DFT results

Crystal, Symmetry, Case, Functional, Remark, Defect formation enthalpy ΔH_f [eV]
Br4Te, P-1, "neutral Te interstitial (Te_i), 30-atom host supercell, Br-rich regime", r2SCAN+D3(BJ), doubtful: it includes the strain energy of another functional's geometry, 4.09
Ga2AlP3, Pm, "neutral Al vacancy (site 1 of 2), 24-atom cell, from the pure elements", LDA, doubtful: it includes the strain energy of another functional's geometry, 4.85
Ti2CrN3, P-3m1, "neutral N vacancy (site 2 of 3), 48-atom cell, from the pure elements", r2SCAN, -, 2.57
La6GeBi2Te3, C2/m, "neutral Ge-on-Bi antisite, 36-atom cell, from the pure elements", HSE06, doubtful: it includes the strain energy of another functional's geometry, 0.39
D019 AlTi3, -, "neutral N at an interstitial site (N_i), 24-atom host supercell, Al-rich regime", PBEsol, -, -4.03
intermetallic PtCu2Al, P4/mmm, "neutral antisite Al on the Pt sublattice (AlPt), 32 atoms per supercell, pure elements as reference", vdW-DF3-opt2, doubtful: it includes the strain energy of another functional's geometry, 1.45
intermetallic Ag3Cu4, R3, "neutral Cu vacancy (VCu) (site 2 of 2), 28-atom host supercell, Ag-rich regime", r2SCAN, -, 0.98
CrVO4-type AlO4P, -, "neutral Al vacancy (VAl), 48 atoms per supercell, pure elements as reference", SevenNet-l3i5+D3(BJ) (machine-learned potential), -, 11.52